Calculated properties

a-SiO₂ functionalized with OH at 4.1 groups/nm², O atom (in C4H11O3Si; bonded to C and Si; accepting an H bond from O) of the adsorbed product of the step O-Si(OEt)3* + H2O → O-Si(OH)(OEt)2* + EtOH (earlier: Si(OEt)4 binds at O-H and loses OEt as EtOH), coverage 0.69 per nm² by r²SCAN ΔSCF on r²SCAN+rVV10 geometries (remark: its lab check passed, but had no case like this; one small patch, and a learned potential made the glass; the surface is metastable, as it has a lower form; the product may have lower forms) => O 1s BE (vs. E_vac of the adsorbate-free surface, one-point calibration to experiment) 538.09 eV, O 1s core-level shift with respect to the substrate line -0.12 eV, initial-state part of BE(O 1s) − BE(substrate O 1s) -0.18 eV, final-state term of ΔEB(O 1s) relative to the substrate peak 0.06 eV